Simulation summary

Crystal, Symmetry, Case, Functional, Remark, Result
CaMg2S3 (calcium magnesium sulfide), C2/c, -, PBEsol, -, longitudinal sound velocity v_l (polycrystalline) 7.035 km s⁻¹; polycrystalline transverse sound velocity 4.168 km s⁻¹; elastic-constant Debye temperature T_D 514.2 K
Lu3ScGe4 (lutetium scandium germanide), Cm, (010) plane strained biaxially by +2%, rev-vdW-DF2, -, DOS near E_F (about ±0.2 eV) 0.455 states/eV per atom
B4N3P, Amm2, -, r2SCAN, -, calculated lowest direct band-gap energy E_dir 0.771 eV
BaAl2Ga2O7, P63/m, at 1.5 GPa, HSE06, -, volume change -0.917 %
YbAu3B2 (ytterbium gold boride), P6/mmm, -, r2SCAN, -, mass density 14.18 g cm⁻³; average nearest-neighbor distance 2.466 angstrom; lattice constant a 5.733 angstrom; cell parameter along the c axis 3.231 angstrom; mean bond length between the Au site and its 4 nearest neighbours 2.313 angstrom
TaCu, R-3m, -, HSE06, doubtful: it includes the strain energy of another functional's geometry, ΔE relative to the CsCl-type structure 107.8 meV/atom
ordered Ca0.2Sr0.8O, C2/m, -, PBEsol, doubtful, electron effective mass m* 0.51 m0
ZrNb2MoS8 (zirconium niobium molybdenum sulfide), P3m1, -, r2SCAN+D3(BJ), -, mean atomic volume 19.8 Å3/atom
InTaNi2 intermetallic, P4/mmm, -, r2SCAN, -, incompressibility 156 GPa
Sc4Mn4PbSi3 (scandium manganese lead silicide), I4mm, in the ferromagnetic phase, r2SCAN, -, total magnetic moment per atom 0.81 Bohr magnetons per atom
CsCl-type InRh, Pm-3m, "uniaxial strain ∥ [111]: +1.5%, transverse dimensions constant", MS-B86bl, -, DOS near E_F (about ±0.2 eV) 0.612 states/eV per atom; ⟨v_F⟩ 3.675 10⁵ m/s; ΔE vs. the undeformed cell 2.761 meV/atom; axial stress under uniaxial loading (tensile positive) 3.882 GPa
RhGeS, P21/c, -, r2SCAN, -, mean atomic volume 16.5 Å3/atom